Computed values

ZrW2O8 (C2/c) | DFT (r2SCAN) | directionally averaged hole effective mass (harmonic mean) 2.413 mₑ | median energy of optical excitations 7.366 eV
YAgSnTe$_{3}$ (P2$_{1}$/m) | vdW-DF2 | directionally averaged hole effective mass (harmonic mean) 0.414 mₑ
Ra2MgF6 (I4/mmm) | SOGGA (remark: doubtful) | directionally averaged hole effective mass (harmonic mean) 3.158 mₑ
Ba$_{2}$SrCaTe$_{4}$ (P2/m) | DFT (PBEsol) | directionally averaged hole effective mass (harmonic mean) 0.332 mₑ | arithmetic mean of the Voigt and Reuss shear moduli 19.92 GPa | VRH-averaged elastic modulus E 50.16 GPa | Poisson's ratio (Voigt–Reuss–Hill average) 0.259 | polycrystalline P-wave velocity 3.495 km/s | v$_{t}$ (polycrystal) 1.992 km/s
strontium calcium yttrium oxide (SrCaY₄O₈) (Amm2) | DFT (LDA) (remark: doubtful) | directionally averaged hole effective mass (harmonic mean) 1.335 mₑ
KPdH (Cmcm) | DFT (LDA) (remark: doubtful) | directionally averaged hole effective mass (harmonic mean) 1.273 mₑ
Zn$_{2}$PBr (I-42d) | PBEsol+D3(BJ) (remark: doubtful) | directionally averaged hole effective mass (harmonic mean) 0.648 mₑ
LaYO$_{4}$ (Cm) | DFT (r2SCAN) | directionally averaged hole effective mass (harmonic mean) 1.640 mₑ
Ge$_{2}$ZrF$_{8}$ (C2/m), isolated sheet, layer count 2 | hybrid DFT (HSE06) (remark: doubtful) | directionally averaged hole effective mass (harmonic mean) 1.593 mₑ
Cd2Zn3Hg3S6Se2 (P1) | DFT (PBEsol) | directionally averaged hole effective mass (harmonic mean) 0.178 mₑ | energy relative to the composition-weighted average of CdZn$_{3}$S$_{3}$Se and CdHg$_{3}$S$_{3}$Se in their Cm forms 3.471 meV/atom
Sn4Ge4Se5Te3 (Pm), sheet, 2 layers | rev-vdW-DF2 (remark: doubtful: the cells may differ in a second way, such as a distortion that only some of them made, so their differences needn't come from the stated change) | directionally averaged hole effective mass (harmonic mean) 0.176 mₑ
Hf4ZrS4Se6 (Cm) | r2SCAN+D3(BJ) | directionally averaged hole effective mass (harmonic mean) 0.296 mₑ